According to r2SCAN, LaBaAgTeO₆ (F4̄3m, No. 216) has a unit-cell edge length a of 8.361 Å, a ρ of 6.905 g/cm3 and an average nearest-neighbor distance of 2.161 Å.
At the PBE level, ZnCs₃Cl₅ (I4/mcm, No. 140) (ε = +1.5% along [100], all other strain components zero) shows a m_e* of 0.42 m₀.
According to PBE, RuPtInSb (Cm) (+2.4% biaxial strain in the (001) plane) has a D(E) averaged from about 0.2 eV below to about 0.2 eV above E_F of 0.501 states/eV per atom, a strain-induced change in total energy of 14.93 meV atom⁻¹ and an average in-plane stress (tensile positive) of 4.823 GPa.
At the PBEsol level, Al4PAs2Sb (Pmm2) (on the lattice of Ga4PAs2Sb) shows an average nearest-neighbor distance of 2.431 Å and a mean Al-site bond distance (CN = 4) of 2.478 Å.